Computed values

At the r2SCAN on HSE06 geometries level, the (Mg_Ga + V_O) complex in monoclinic Ga2O3 (charge 0, spin 1/2, on the O site with 3 Ga at a mean 1.91 Å and the Ga site with 6 O at a mean 2.00 Å, about C1 symmetry, nucleus: O with 3 Ga at 1.84 to 1.95 Å, 1.84 Å from the atom with the most spin) (remark: this charge is never the stable one; in a test radical the isotropic part was over 25% off the all-electron value) shows an isotropic ¹⁷O hyperfine coupling a of -49.4 MHz and an axial ¹⁷O hyperfine coupling b (A∥ = a + 2b) of -10.4 MHz. At the r2SCAN level, an O atom (bonded to 3 In and 1 Ga; 3.70 Å from the defect) at interstitial H (charge +1; as a hydroxyl; nearest metals In at 2.5 Å, In at 2.6 Å, In at 2.8 Å, In at 2.9 Å and In at 2.9 Å) in a-InGaZnO (In:Ga:Zn = 10:1:1) (remark: not checked against measurements; a learned potential made the glass; the structure isn't a minimum in HSE06; includes a lasting rearrangement of the glass; without the cell's charged background, about 0.2 eV higher per unit of positive charge; with the core hole its sign may differ) shows an initial-state O 1s binding-energy shift (relative to its element's mean in the defect-free film) of 0.56 eV and an initial-state O 1s binding-energy shift (relative to the same atom without the defect) of 0.41 eV. At the PBE0-D3(BJ)//ωB97X-D3(BJ) level, the gas-phase ligand exchange Cu(Me-amd) + Si2H6 → CuH + CH3NC(CH3)N(CH3)SiH2SiH3 (Me-amd: N,N'-dimethylacetamidinate) (remark: not checked against measurements; the saddle lies below the separated products) shows an activation enthalpy at 298 K (from separated reactants, singlet path) of -84.5 kJ/mol. At the scalar-relativistic Hartree-Fock level, an isolated system of one neutral antimony atom and one neutral lanthanum atom (lowest electronic state found, relative to the separate atoms) (remark: not checked against measurements) shows an interaction energy (0.8 Å apart) of 792.3 eV, an interaction energy (0.9 Å apart) of 507.3 eV, an interaction energy (1 Å apart) of 331.1 eV, an interaction energy (1.1 Å apart) of 222.9 eV, an interaction energy (1.2 Å apart) of 154.1 eV and an interaction energy (1.3 Å apart) of 108.7 eV. According to transition-state theory on optB88-vdW//r2SCAN+rVV10, the reaction Mo(C6H6)2 → C12H11Mo* + H* (by C-H scission) on bare tungsten(110) (1.13 nm² cell, gas at 10 Pa) (remark: r2SCAN+rVV10 missed its lab check on sticking probabilities; a structure isn't fully relaxed; crowded by its periodic images) has a log10 of the reaction probability per collision (250 °C) of 0.0. According to rev-vdW-DF2, the reaction SiN(C(CH3)(NCH(CH3)2))(CH(CH3)2)* → iPr-amd* + Si* on Ni/Si-terminated NiSi(111) (iPr-amd: N,N'-diisopropylacetamidinate) (remark: not checked against measurements) has a reaction energy (each species adsorbed separately) of -0.26 eV. At the r2SCAN + T-matrix and Boltzmann transport level, Cd on Al's site in alpha-Al2O3 (R-3c) (charge -1, no free-carrier scattering, averaged over directions) (remark: this method missed its lab check on dopants that give free carriers; the defect's scattering is probably a little low; may not be converged in the phonon mesh) shows a lattice thermal conductivity at 300 K (1e17 defects/cm³) of 39.5 W/(m K), a lattice thermal conductivity at 300 K (1e18 defects/cm³) of 39.2 W/(m K), a lattice thermal conductivity at 300 K (1e19 defects/cm³) of 37.0 W/(m K), a lattice thermal conductivity at 300 K (1e20 defects/cm³) of 28.0 W/(m K) and a lattice thermal conductivity at 300 K (1e21 defects/cm³) of 13.2 W/(m K). According to B2GP-PLYP-D3(BJ)//ωB97X-D3(BJ), gaseous Ru(C4H6)(CO)3 (name: (butadiene)tricarbonylruthenium) (remark: not checked against measurements) has a vertical ionization energy of 8.57 eV, an adiabatic ionization energy of 7.88 eV, an adiabatic electron affinity (the anion is rearranged) of 0.55 eV and an anion vertical detachment energy (the anion is rearranged) of 2.49 eV. At the transition-state theory on r2SCAN+rVV10 level, the reaction AlMe2(OiPr) → AlMe(OiPr)* + Me* (AlMe2(OiPr) = isopropoxodimethylaluminium) on bare Mo(110) (1.12 nm² cell, gas at 10 Pa) (remark: this method missed its lab check on sticking probabilities; a higher saddle may lie on the way) shows a log10 of the net rate per site in s⁻¹, ignoring competing reactions (150 °C) of 4.4, a log10 of the net rate per site in s⁻¹, ignoring competing reactions (250 °C) of 4.3, a log10 of the net rate per site in s⁻¹, ignoring competing reactions (350 °C) of 4.1 and a log10 of the net rate per site in s⁻¹, ignoring competing reactions (450 °C) of 3.8. According to ωB97M-V//ωB97X-D3(BJ), gaseous Cu(CO)2 (name: dicarbonylcopper) (remark: not checked against measurements) has a vertical ionization energy of 6.02 eV, an adiabatic ionization energy of 5.82 eV, a vertical electron affinity of 0.57 eV, an adiabatic electron affinity of 0.66 eV and an anion vertical detachment energy of 0.76 eV. According to ωB97M-V/SMD//B3LYP-D4 with no outer waters, [Ru(C9H6NO)(H2O)4]2+ in water (octahedral, doublet, ligand bound by 1 phenolic O and 1 ring N; ligand, in any protonation state: 8-hydroxyquinolinate) has a HOMO energy of -8.271 eV, a LUMO energy (may be a diffuse state) of -1.327 eV, a continuum solvation energy of -871.5 kJ/mol and a dipole moment (about the center of mass) of 19.67 D. According to rev-vdW-DF2//r2SCAN+rVV10, the etch step *TaCl3 + *Cl → TaCl4(g) (the Ta is an adatom, and takes Cl from the terrace) on Ta(110) with 0.8 Cl per nm² on its terrace (1.23 nm² cell) (remark: not checked against measurements; its electronic state is in doubt) has a reaction energy (to the adsorbed products, before desorption) of 0.71 eV. According to r2SCAN + T-matrix and Boltzmann transport, Au_Ga in Ga1 In1 O4 Zn1 (R3m) (ordered model, neutral, 1e20 defects/cm³, averaged over directions) (remark: this method missed its lab check; the real, disordered material conducts heat much less well) has a lattice thermal conductivity at 300 K (with only the defect's mass change) of 20.9 W/(m K) and a lattice thermal conductivity at 300 K (with only the defect's force-constant change) of 21.1 W/(m K). According to HSE06 on r2SCAN geometries, an O atom (bonded to 1 In, 1 Ga and 1 Zn; to 1 In, 1 Ga and 2 Zn without the defect; 2.80 Å from the defect) at interstitial H (charge -1; as H on metal; nearest metals Zn at 1.6 Å, In at 1.9 Å, Ga at 2.8 Å, In at 2.9 Å and In at 2.9 Å) in a-InGaZnO (In:Ga:Zn = 1:2:1) (remark: such values missed their lab check; a learned potential made the glass; usually not the lowest form at this charge) has a quadrupole coupling C_Q of ¹⁷O of 3.19 MHz. According to ωB97M-V//ωB97X-D3(BJ), the dipolar dissociation (DD) channel e⁻ + NbCl5(OH2) → Cl⁻ + [NbCl4(OH2)]⁺ + e⁻ (gas phase) (remark: not checked against measurements) has a thermochemical threshold energy at 0 K of 6.75 eV. At the ωB97X-D3(BJ) level, the transition state of the gas-phase ligand exchange Pt(MeCp)(CH3)3 + AlH(CH3)2 → PtH(MeCp)(CH3)2 + Al(CH3)3 (singlet path, step 1 of 2) shows a Pt-C distance (bond that the reaction breaks) of 2.09 Å, a Pt-C Mayer bond order (bond that the reaction breaks) of 0.83, a Al-H distance (bond that the reaction breaks) of 1.60 Å, a Al-H Mayer bond order (bond that the reaction breaks) of 0.77, a Pt-H distance (bond that the reaction forms) of 2.38 Å and a Pt-H Mayer bond order (bond that the reaction forms) of 0.12. According to harmonic transition-state theory on RPBE//rev-vdW-DF2, the reaction Ru(acac)2(CO)2* → Ru(acac)2(CO)* + CO* on Ru(0001) precovered with 5.7 NH per nm² (1.59 nm² cell, acac: acetylacetonate) (remark: any barrier to entering the layer is left out; may be too fast, as any rise to the separated fragments isn't counted) has a log10 of the reaction probability per collision from the gas (300 °C, if the layer doesn't block it) of -21.6. According to PBEsol on HSE06 geometries, the (V_O + V_Si) complex in quartz (SiO2) (P3_221) (charge -1, spin 1/2, about C1 symmetry, nucleus: O with 2 Si at 1.67 Å, part of the defect, 2.77 Å from the atom with the most spin) has an isotropic ¹⁷O hyperfine coupling a of 1.08 MHz, an axial ¹⁷O hyperfine coupling b (A∥ = a + 2b) of -0.25 MHz, a quadrupole coupling eQVzz/h of ¹⁷O of -7.75 MHz and a net spin on the atom (in its Voronoi cell) of -0.001 electrons. At the PBEsol level, Rh adatom (single) on Rh(111), top layer Rh_3Co in composition (remark: the same calculation in r2SCAN+rVV10 missed its lab check on metal adatoms; the program warned about an electronic state; the added element's arrangement is assumed) shows an adsorption energy from the free atom (negative if bound) of -5.283 eV. According to r2SCAN, the fcc Ir(111) / 2 atomic planes of bcc Mo(110) / fcc Ir(111) junction (listed from the bottom up, matched at 15:14:15 surface cells, strained by up to 1.4%, each crystal's close-packed rows turned from the last one's by 11° then 11°, the two leads aligned) (remark: this method missed its lab check; an idealized interface; a layer is distorted or partly rebuilt; a lower structure may exist) has a work of adhesion (between the Mo and the upper Ir) of 5.87 J/m². According to RPBE, the (Ta_Ti + V_Ti) complex in N1 Ti1 (in the lowest form on its migration path) (remark: not checked against measurements) has a relaxation volume of -0.6 Å³. According to PBEsol on HSE06 geometries, Ga on Zn's site next to a vacancy of Zn in wurtzite ZnO (P63mc) (charge +1, spin 1, about Cs symmetry, nucleus: Zn with 4 O at 1.94 to 2.00 Å, 2.0 Å from the atom with the most spin, mean of 2 alike, the higher in isotropic coupling's size of 2 such) (remark: the isotropic part lacks core polarization) has an isotropic ⁶⁷Zn hyperfine coupling a of -7.90 MHz and an axial ⁶⁷Zn hyperfine coupling b (A∥ = a + 2b) of -1.15 MHz. At the r2SCAN+rVV10+SOC level, N on S's site beside N on S's site in the same plane in free-standing monolayer 2H-WS2 (remark: such values missed their lab check) shows a transition level above valence band (0/-1) of 0.80 eV, a transition level below conduction band (0/-1) of 0.91 eV, a transition level relative to the vacuum level (0/-1) of -4.92 eV, a transition level above valence band (-1/-2) of 1.82 eV, a transition level below conduction band (-1/-2) of -0.11 eV and a transition level relative to the vacuum level (-1/-2) of -3.90 eV. At the scalar-relativistic LDA level, an isolated system of one neutral titanium atom and one neutral strontium atom (lowest electronic state found, classical scattering by the repulsive part of the potential, by centre-of-mass energy) (remark: not checked against measurements) shows a momentum-transfer cross section (at 100 eV) of 4.06 Å², a momentum-transfer cross section (at 300 eV) of 2.48 Å², a momentum-transfer cross section (at 1000 eV) of 1.28 Å² and a momentum-transfer cross section (at 3000 eV) of 0.625 Å². According to r2SCAN + 3- and 4-phonon and isotope scattering, m-ZrO2 (remark: not checked against measurements; the host's anharmonic force constants fit less well than usual) has a mean phonon scattering rate at 300 K (1.5 THz) of 54 ns⁻¹, a mean phonon scattering rate at 300 K (2 THz) of 85 ns⁻¹, a mean phonon scattering rate at 300 K (3 THz) of 170 ns⁻¹, a mean phonon scattering rate at 300 K (4 THz) of 270 ns⁻¹, a mean phonon scattering rate at 300 K (6 THz) of 480 ns⁻¹ and a mean phonon scattering rate at 300 K (8 THz) of 680 ns⁻¹. According to PBEsol, HfO2:Mg (Pca2₁, 3.12% cation-site substitution, 1.56% of O sites vacant for charge balance) (clamped to the polar phase's (111) plane at +3% biaxial strain, in its own lowest orientation, one quasi-random Hf31MgO63 cell) (remark: not checked against measurements) has a calculated band gap (counting any defect levels) of 3.80 eV. According to r2SCAN, Sn1 Sr1 (Cmcm) (r2SCAN structure, axes c < a < b) has a product ρλ of resistivity and mean free path (constant mean free path, along a) of 40.2 ×10⁻¹⁶ Ω m², a product ρλ of resistivity and mean free path (constant mean free path, along b) of 76.6 ×10⁻¹⁶ Ω m², a product ρλ of resistivity and mean free path (constant mean free path, along c) of 27.7 ×10⁻¹⁶ Ω m² and a product ρλ of resistivity and mean free path (constant mean free path, from the conductivity's mean over directions) of 40.5 ×10⁻¹⁶ Ω m². At the rev-vdW-DF2 level, subsurface interstitial H under the ferromagnetic Co(0001) surface (2.1 H atoms/nm², most stable site 2.15 to 4.3 Å deep) shows a vibrational frequency of H in the fixed host (lowest of three modes) of 922 cm⁻¹, a vibrational frequency of H in the fixed host (middle of three modes) of 956 cm⁻¹ and a vibrational frequency of H in the fixed host (highest of three modes) of 962 cm⁻¹. At the HSE06 level, Bi on In's site in bixbyite In2O3 (Ia-3) (in its lowest form at each charge) (remark: its two charges lie on unlike sites or axes; not checked against measurements) shows a transition level above valence band (+2/+1) of 1.72 eV, a pressure coefficient of the transition level's height above the valence band (+2/+1) of 13 meV/GPa and a pressure coefficient of the transition level's depth below the conduction band (+2/+1) of 24 meV/GPa. At the RPA+rSE@PBEsol//r2SCAN+rVV10 level, HfCl4/β-Si3N4(0001) with 6.0 nm⁻² Si–H and 6.0 nm⁻² NH (coverage 0.67 per nm², intact) (remark: not checked against measurements) shows an adsorption energy (negative if bound) of -0.68 eV. At the HSE06 level, migration of the Ag interstitial in monoclinic HfO2 (P2_1/c) (path: the lowest for long-range travel within one plane, charge +2) (remark: a rival form or path lies close; not checked against measurements) shows a migration volume (positive if pressure raises the barrier) of 5.6 Å³. At the PBEsol level, Ir_6 on clean W-terminated WC(0001) (unreacted with the surface) (remark: the same calculation in r2SCAN+rVV10 missed its lab check; a larger cell may hold a lower, longer shape) shows an energy of the heaped or upright form less the flat-lying form of 2.69 eV.